Ge3Si3N8 [R3], -0.75% biaxial strain in the (0001) plane by DFT (PBEsol) -> lowest zone-center optical phonon frequency (negative if imaginary) 169.8 cm⁻¹, relative permittivity ε_r (electronic contribution, averaged over directions) 5.159, isotropically averaged refractive index n(λ → ∞) 2.271, optical anisotropy Δn (n_e − n_o) 0.024
triclinic C10H12P2O4 [P-1] by DFT-LDA -> calculated minimum direct band gap 3.726 eV
triclinic Cu4P3Te4 [P-1] by DFT (r2SCAN) -> mean atomic volume 23 A^3/atom
hexagonal FeCo5Ge3 [P63/mcm] by DFT (r2SCAN) -> D(E) averaged from about 0.4 eV below to about 0.4 eV above E_F 0.811 states/eV per atom, spin polarization around the Fermi energy -43.97 %, largest atomic spin magnetic moment 2.770 μ_B